First-principles data

Calculations on an O atom (in a molecule with no bond to the surface; bonded to H and C; donating an H bond to O) of intact adsorbed HCOOH on (0001)-oriented α-Al<sub>2</sub>O<sub>3</sub> with its surface hydroxylated to 15.3 bridging OH per nm² (coverage = 0.73/nm2) with HSE06 ΔSCF on r²SCAN+rVV10 geometries yield an O 1s BE (vs. E<sub>vac</sub> of the adsorbate-free surface, one-point calibration to experiment) of 537.76 eV and an O 1s BE shift from the substrate signal of 3.60 eV. Calculations on an O atom (in a molecule with no bond to the surface; bonded to H and O; donating an H bond to O; one of 2 alike) of intact adsorbed H2O2 on a-SiO<sub>2</sub> with OH coverage of 4.1 nm⁻² (coverage = 0.69/nm2) with PBEsol ΔSCF on r²SCAN+rVV10 geometries (remark: its lab check passed, but had no case like this; one small patch, and a learned potential made the glass; the surface is metastable, as it has a lower form; less sure, as electrons probably drifted into a level that the hole pulls down) yield an O 1s BE (vs. E<sub>vac</sub> of the adsorbate-free surface, one-point calibration to experiment) of 539.99 eV and an O 1s BE shift from the substrate signal of 1.83 eV. With r²SCAN ΔSCF on r²SCAN+rVV10 geometries, we obtain for a surface O atom (bonded to 2 Hf, and to Hf of the adsorbate; 0.6 Å below the adsorbate-free surface's top heavy atom) beside the adsorbed product of the step O-H* + HfI4 → O-HfI3* + HI on hydroxylated (-111) surface of monoclinic HfO<sub>2</sub> with 2.3 terminal and 2.3 bridging OH groups per nm² (coverage = 0.76/nm2) (remark: its lab check passed, but had no case like this; the product may have lower forms) an O 1s BE (vs. E<sub>vac</sub> of the adsorbate-free surface, one-point calibration to experiment) of 535.38 eV, an O 1s BE shift from the substrate signal of 0.18 eV, an O 1s core-level shift excluding final-state screening, relative to the same line of the substrate of 0.20 eV and a core-hole screening contribution to the O 1s BE shift relative to the substrate signal of -0.02 eV.